First-principles data

HSE06 on r2SCAN geometries run on amorphous In-Ga-Zn oxide (In:Ga:Zn = 2:3:1), In atom (with a share of the trapped electrons; neighbours O at 2.17, 2.20 and 2.29 Å; nearest metal In at 2.92 Å; 4.08 Å from the defect) at an O vacancy holding one H (charge -1; as H on metal; the missing O was bonded to 2 In and 2 Ga; nearest metals Ga at 1.8 Å, In at 2.4 Å, Ga at 2.5 Å, In at 3.1 Å and In at 3.3 Å) (remark: such values missed their lab check, which had only other elements; a learned potential made the glass; it may ionize in a larger cell; metals trap two of the electrons, and in HSE06 such forms are almost never as stable as charge +1) finished: ¹¹⁵In quadrupolar coupling constant C_Q = -334 MHz, ηQ = 0.55